Computed values

PZr2 [P4/nmm, no. 129]; r2SCAN meta-GGA; volume 18.6 Å³/atom
zinc orthosilicate [I-42d, no. 122]; CAM-B3LYP+SOC; computed minimum vertical band gap 8.046 eV; vs experiment: Zn2SiO4 (willemite, R-3): band gap = 5.4 eV
tetragonal lead(II) titanate; DD-RSH-CAM; computed minimum vertical band gap 4.433 eV
AlCGaY2 [P4/mmm, no. 123]; DFT (PBEsol); volume 18.8 Å³/atom
MgNScZr2 [P4/mmm, no. 123], lattice fixed to that of ScZr2ZnN; rev-vdW-DF2; average DOS within approximately ±0.2 eV of the Fermi level 0.462 states/eV per atom
CuGeF6 [P-1]; DFT (PBEsol); a 4.873 Å; lattice parameter b 5.046 Å; lattice parameter c 5.172 Å; theoretical density 4.317 g/cm³; average nearest-neighbor distance ⟨dNN⟩ 1.825 Å
AsB3InPSb2 [P1, no. 1]; r²SCAN+rVV10; volume 18.3 Å³/atom
Ti5Ni3 [P4/mmm]; HSE06 hybrid DFT; formation energy per atom -0.27 eV/atom
CoIrNb2 [P4/mmm, no. 123]; DFT-LDA; computed band gap 0.00 eV
HfMg2O4 [C2/m, no. 12], biaxially strained by -0.75% in the (100) plane; DFT (PBEsol); E_strained − E_unstrained 1.142 meV atom⁻¹; mean biaxial stress (tension positive) -1.922 GPa
ordered Si0.5Sn0.5 [R-3m, no. 166], [0001] axis strained uniaxially by -1%; OFR2; average DOS within approximately ±0.2 eV of the Fermi level 0.204 states/eV per atom; E_strained − E_unstrained 1.336 meV atom⁻¹; tension-positive uniaxial stress -1.141 GPa
O3SrZn2 [Immm, no. 71]; AFQMC; cohesive energy per atom 4.227 eV/atom
B2GaN2P [I-4m2, no. 119], at p = 6 GPa; TM; volume 9.3 Å³/atom
MoSi2C3 [P3m1]; PET-OMat-S (machine-learned potential); elastic stiffness c44 84.35 GPa; ν (Hill average) 0.285; vL (polycrystal) 8.583 km s⁻¹; vt (polycrystal) 4.704 km s⁻¹; ΘD (elastic) 697.1 K
Mg3STe3Zn [R3m, no. 160]; MACE-MPA-0 (machine-learned potential); formation energy per atom -0.88 eV/atom
CaMg3 [Fm-3m, no. 225]; DFT-LDA; formation energy per atom -0.07 eV/atom